formula  space group  case  method  result
AlSi2O6  C222  neutral Al-on-Si antisite, 36-atom cell  r²SCAN  average DOS within approximately ±0.4 eV of the Fermi level 0.651 states/eV per atom
Ti3Pd4Ag  Pmma  -  HSE06  average DOS within approximately ±0.4 eV of the Fermi level 0.466 states/eV per atom; spin polarisation near the Fermi level 8.28 %; largest atomic spin magnetic moment 0.836 μ_B
Y$_{2}$SiS  I4$_{1}$/amd, tetragonal  point defect Cl$_\text{S}$, with 6.25% chlorine  r²SCAN  average DOS within approximately ±0.4 eV of the Fermi level 0.174 states/eV per atom
CaYSn$_{2}$  P4/mmm, tetragonal  point defect As$_\text{Sn}$, 1/16 substitution  r2SCAN-L  average DOS within approximately ±0.4 eV of the Fermi level 0.593 states/eV per atom
Sc$_{3}$S$_{4}$  P$\bar{1}$, triclinic  point defect Cl$_\text{S}$ (4-fold site), 1/16 substitution  r2SCAN+D3(BJ)-ATM  average DOS within approximately ±0.4 eV of the Fermi level 0.337 states/eV per atom
Ni$_{5}$Cu$_{3}$In$_{4}$  P3m1, trigonal  point defect Pd$_\text{Cu}$ (next to 5 In and 9 Ni), 1/9 substitution  GAM  average DOS within approximately ±0.4 eV of the Fermi level 0.575 states/eV per atom
Mg2HfPd9  P4/mmm  neutral Pd-on-Mg antisite, 48-atom cell  HSE06  average DOS within approximately ±0.4 eV of the Fermi level 0.511 states/eV per atom
La$_{2}$Pd$_{3}$TiSn$_{4}$  C222, orthorhombic  -  r²SCAN  average DOS within approximately ±0.4 eV of the Fermi level 0.499 states/eV per atom
MgZr3N4  I4/mmm  P substituting for N (next to 2 Mg and 4 Zr), 1 in 20  LDA  average DOS within approximately ±0.4 eV of the Fermi level 0.224 states/eV per atom
Ca2RhPdSn4  Amm2  neutral Sn-on-Pd antisite, 32-atom cell  optB88-vdW  average DOS within approximately ±0.4 eV of the Fermi level 0.397 states/eV per atom
B19 TiPd  -  -  r²SCAN  average DOS within approximately ±0.4 eV of the Fermi level 1.075 states/eV per atom
Ru2RhPt  P4mm  -  PBEsol  average DOS within approximately ±0.4 eV of the Fermi level 1.051 states/eV per atom